{"formula": "Ca6HgPoO2", "sg": "#225", "xc": "r2SCAN", "calculated bandgap [eV]": 0.00}
{"formula": "KTiTaO5", "sg": "P21/m", "xc": "r²SCAN+U", "calculated bandgap [eV]": 4.01}
{"formula": "CsPbCl3", "sg": "P-1", "xc": "an optimally tuned hybrid with spin-orbit coupling", "calculated bandgap [eV]": 5.47}
{"formula": "Cu3FeS4", "sg": "I-42m", "xc": "r2SCAN", "calculated bandgap [eV]": 0.00}
{"formula": "Ba2PbTeO6", "sg": "#12", "xc": "HSE06", "calculated bandgap [eV]": 2.95}
{"formula": "ScCd3", "sg": "#221", "xc": "r2SCAN", "calculated bandgap [eV]": 0.00}
{"formula": "Fe8H", "sg": "I-4m2", "xc": "r2SCAN", "calculated bandgap [eV]": 0.00}
{"formula": "SmI2Br", "sg": "C2/m", "xc": "HSE06", "remark": "4f levels left out", "calculated bandgap [eV]": 3.58}